Computed values

At the r²SCAN level, the 197Au Mössbauer spectrum of CsRbAu2Hg2 (P-3m1) shows a quadrupole splitting (QS) at the Au site of 1.87 mm/s, an EFG Vzz (Au) of 17.6 ×10²¹ V/m² and an Au-site field-gradient asymmetry parameter of 0.00.
At the r²SCAN level, the 197Au Mössbauer parameters of silver tetracyanoaurate(III) (AgAu(CN)4) (P2/c) shows a quadrupole splitting (QS) at the Au site of 6.77 mm/s, an EFG Vzz (Au) of 63.8 ×10²¹ V/m² and an Au-site field-gradient asymmetry parameter of 0.02.
According to r²SCAN, the 193Ir Mössbauer parameters of Ir2FeV (P4/mmm) has a quadrupole splitting (QS) at the Ir site of 1.68 mm/s, an EFG Vzz (Ir) of 10.6 ×10²¹ V/m² and an Ir-site field-gradient asymmetry parameter of 0.38.
At the r²SCAN level, the 197Au Mössbauer spectrum of Fe2Ni6Au (C2/m) shows a quadrupole splitting (QS) at the Au site of 0.71 mm/s, an EFG Vzz (Au) of 5.97 ×10²¹ V/m² and an Au-site field-gradient asymmetry parameter of 0.86.
According to r²SCAN, the 197Au Mössbauer parameters of ZrAuKS3 (P2_1/m) has a quadrupole splitting (QS) at the Au site of 2.55 mm/s, an EFG Vzz (Au) of 24.0 ×10²¹ V/m² and an Au-site field-gradient asymmetry parameter of 0.12.
According to r²SCAN, the 197Au Mössbauer parameters of AuNiLa2 (Pmn2_1) has a quadrupole splitting (QS) at the Au site of 2.51 mm/s, an EFG Vzz (Au) of 22.9 ×10²¹ V/m² and an Au-site field-gradient asymmetry parameter of 0.43.
At the r²SCAN level, the 197Au Mössbauer parameters of Au4Li15 (I-43d) shows a quadrupole splitting (QS) at the Au site of -0.27 mm/s, an EFG Vzz (Au) of -2.56 ×10²¹ V/m² and an Au-site field-gradient asymmetry parameter of 0.00.
At the r2SCAN+rVV10 level, the 197Au Mössbauer parameters of BiAuCa2 (P4/mmm) shows a quadrupole splitting (QS) at the Au site of -1.30 mm/s, an EFG Vzz (Au) of -12.3 ×10²¹ V/m² and an Au-site field-gradient asymmetry parameter of 0.00.
According to r²SCAN, the 197Au Mössbauer parameters of Zn6AuPd2 (P-62m) has a quadrupole splitting (QS) at the Au site of -0.32 mm/s, an EFG Vzz (Au) of -3.03 ×10²¹ V/m² and an Au-site field-gradient asymmetry parameter of 0.00.
At the r²SCAN level, the 197Au Mössbauer spectrum of Hf4AuGa3 (Pmm2) shows a quadrupole splitting (QS) at the Au site of -1.37 mm/s, an EFG Vzz (Au) of -12.9 ×10²¹ V/m² and an Au-site field-gradient asymmetry parameter of 0.03.
At the r²SCAN level, the 197Au Mössbauer parameters of ZnAuLaGe2 (I-4m2) shows a quadrupole splitting (QS) at the Au site of -0.97 mm/s, an EFG Vzz (Au) of -9.18 ×10²¹ V/m² and an Au-site field-gradient asymmetry parameter of 0.00.
According to r²SCAN, the 197Au Mössbauer parameters of Au2PdMg8 (Immm) has a quadrupole splitting (QS) at the Au site of -0.48 mm/s, an EFG Vzz (Au) of -4.00 ×10²¹ V/m² and an Au-site field-gradient asymmetry parameter of 0.88.
According to r2SCAN+rVV10, the 197Au Mössbauer parameters of AuGe2Te2 (C2/c) has a quadrupole splitting (QS) at the Au site of -0.99 mm/s, an EFG Vzz (Au) of -8.47 ×10²¹ V/m² and an Au-site field-gradient asymmetry parameter of 0.79.
According to r²SCAN, the 197Au Mössbauer parameters of SnAu2Ba (R-3m) has a quadrupole splitting (QS) at the Au site of 2.31 mm/s, an EFG Vzz (Au) of 21.8 ×10²¹ V/m² and an Au-site field-gradient asymmetry parameter of 0.00.
At the r²SCAN level, the 197Au Mössbauer parameters of AuNi3La2As4 (P-4m2) shows a quadrupole splitting (QS) at the Au site of -0.05 mm/s, an EFG Vzz (Au) of -0.44 ×10²¹ V/m² and an Au-site field-gradient asymmetry parameter of 0.00.
At the r²SCAN level, the 193Ir Mössbauer spectrum of La2Co3IrAs4 (P-4m2) shows a quadrupole splitting (QS) at the Ir site of -0.63 mm/s, an EFG Vzz (Ir) of -4.10 ×10²¹ V/m² and an Ir-site field-gradient asymmetry parameter of 0.00.